r²SCAN+rVV10 with HSE06 band edges predicts that P63/mmc NiAs(10-10) on Ibam Ba2ZnAs2(010) (remark: this method failed a lab check: a barrier's change between two metals on one substrate) has a φ<sub>Bn</sub> of 0.898 eV and a φ<sub>Bp</sub> of 0.218 eV. Measurements on Ni on SiO2 (amorphous) find a Schottky barrier for electrons of 3.65 eV (film, metal Fermi level to SiO2 conduction band edge). r²SCAN+rVV10 with HSE06 band edges predicts that Ni(111) on SiO2(110) (rutile structure) has a φ<sub>Bn</sub> of 4.79 eV. HSE06+SOC predicts that the CdSe/InAs interface on InAs(110) (remark: this method failed a lab check: barrier for electrons) has a conduction-band offset (InAs minus CdSe) of -0.281 eV. r²SCAN+rVV10 gives bilayer GeAsSe (remark: this method failed a lab check: normal stiffness) a normal traction–separation stiffness of 44.5 GPa/nm. r²SCAN+rVV10 predicts that a Fm-3m Pt(100)/Fm-3m Fe<sub>3</sub>Si(110) stack, coincidence cell 3 has a work of separation of 5.23 J/m2, a shortest film–substrate distance of 2.45 Å and a ΔΦ (Pt relative to Fe<sub>3</sub>Si) of 1.03 eV. DFT-r2SCAN gives Lu<sub>2</sub>Se (P6<sub>3</sub>/mmc) a modulus of rigidity of 46 GPa and a modulus of elasticity of 111 GPa. r²SCAN with HSE06 band edges gives K on a CdZnTe<sub>2</sub>(110) substrate (remark: this method failed a lab check: a barrier's change between two contacts on one III–V crystal; this method failed a lab check: a barrier's change between two nitrides or other such compounds on Si or Ge) a φ<sub>Bn</sub> of 0.145 eV and a φ<sub>Bp</sub> of 1.33 eV. r²SCAN+rVV10 with HSE06 band edges gives Pnma SrV<sub>2</sub>O<sub>6</sub>(100) on Fm-3m ZrO<sub>2</sub>(111) a valence-band offset (SrV<sub>2</sub>O<sub>6</sub> minus ZrO<sub>2</sub>) of -2.80 eV and a conduction-band offset (SrV<sub>2</sub>O<sub>6</sub> minus ZrO<sub>2</sub>) of -3.59 eV. r²SCAN+rVV10 predicts that R-3m KErTe2(10-14) on P63/mmc BN(0001) has a work of separation of 0.275 J/m2, a shortest film–substrate distance of 3.50 Å and an interface dipole Δ of 0.365 eV. r²SCAN+rVV10 predicts that a F-43m SiGe(110)/C2/c ZrMo<sub>2</sub>O<sub>8</sub>(001) stack has a work of separation of 1.19 J/m2, a shortest film–substrate distance of 1.65 Å and an interface dipole Δ of -0.854 eV. r²SCAN+rVV10 predicts that a F-43m ZnSe(110)/C2/m PaOBr<sub>3</sub>(001) stack has a work of separation of 0.113 J/m2, a shortest film–substrate distance of 3.01 Å and an interface dipole Δ of 0.287 eV. r²SCAN+rVV10 with HSE06 band edges gives I4/mcm TlInSe<sub>2</sub>(211) on I-42d MgGeAs<sub>2</sub>(001) a valence-band offset (TlInSe<sub>2</sub> minus MgGeAs<sub>2</sub>) of -0.288 eV and a conduction-band offset (TlInSe<sub>2</sub> minus MgGeAs<sub>2</sub>) of -0.853 eV. r²SCAN+rVV10 predicts that Fm-3m LiCl(100) on Fm-3m MgS(100) has a work of separation of 0.831 J/m2, a shortest film–substrate distance of 2.51 Å and an interface dipole Δ of -0.615 eV. r²SCAN+rVV10 gives P6322 Ni3N(0001) on Pm-3m CsPbCl3(100) a shortest film–substrate distance of 2.24 Å and an interface dipole Δ of 1.02 eV. DFT-r2SCAN gives a (100)-oriented rock-salt YN surface an E<sub>surf</sub> of 1.13 J/m2. r²SCAN+rVV10 with HSE06 band edges predicts that P-3m1 MgI2(0001) on P212121 BaSiO3(001) has a valence-band offset (MgI<sub>2</sub> minus BaSiO<sub>3</sub>) of -0.264 eV and a conduction-band offset (MgI<sub>2</sub> minus BaSiO<sub>3</sub>) of -2.59 eV. r²SCAN+rVV10 with HSE06 band edges predicts that R-3m CdCN<sub>2</sub>(11-20) on Pnma YScO<sub>3</sub>(001) has a valence-band offset (CdCN<sub>2</sub> minus YScO<sub>3</sub>) of 0.637 eV and a conduction-band offset (CdCN<sub>2</sub> minus YScO<sub>3</sub>) of -2.07 eV. r²SCAN+rVV10 with HSE06 band edges predicts that I4<sub>1</sub>/amd TiO<sub>2</sub>(112) on R-3m Bi<sub>2</sub>Te<sub>3</sub>(0001) has a valence-band offset (TiO<sub>2</sub> minus Bi<sub>2</sub>Te<sub>3</sub>) of -2.94 eV and a conduction-band offset (TiO<sub>2</sub> minus Bi<sub>2</sub>Te<sub>3</sub>) of 0.394 eV. a dielectric-dependent hybrid+SOC gives LaAl0.75Sc0.25O3/Ba0.5Sr0.5TiO3 on PbZr0.25Ge0.75O3(001) (remark: this method failed a lab check: barrier for electrons) a conduction-band offset (Ba<sub>0.5</sub>Sr<sub>0.5</sub>TiO<sub>3</sub> minus LaAl<sub>0.75</sub>Sc<sub>0.25</sub>O<sub>3</sub>) of -2.56 eV. r²SCAN+rVV10 gives a Fm-3m LiF(100)/P4<sub>2</sub>/nmc ZrO<sub>2</sub>(001) stack a work of separation of 0.481 J/m2, a shortest film–substrate distance of 2.00 Å and an interface dipole Δ of -1.30 eV. r²SCAN+rVV10 with HSE06 band edges gives P4/nmm LaCuOS(102) covered by Fm-3m Pd(100) (remark: this method failed a lab check: a barrier's change between two metals on one substrate) a φ<sub>Bn</sub> of 2.14 eV and a φ<sub>Bp</sub> of 0.712 eV. r²SCAN+rVV10 with HSE06 band edges gives P-62m CaP(10-10) covered by P6<sub>3</sub>/mmc MnAs(10-10) (remark: this method failed a lab check: a barrier's change between two metals on one substrate) a φ<sub>Bn</sub> of 0.558 eV and a φ<sub>Bp</sub> of 0.469 eV. r²SCAN+rVV10 predicts that Im-3m V(110) on R3m InSe(0001) has a shortest film–substrate distance of 2.40 Å and an interface dipole Δ of -0.0475 eV. r²SCAN+rVV10 with HSE06 band edges predicts that I-42m Cu<sub>2</sub>CdSnTe<sub>4</sub>(001) covered by P4<sub>2</sub>/mnm IrO<sub>2</sub>(110) (remark: this method failed a lab check: a barrier's change between two metals on one substrate) has a φ<sub>Bn</sub> of 0.388 eV and a φ<sub>Bp</sub> of 0.124 eV.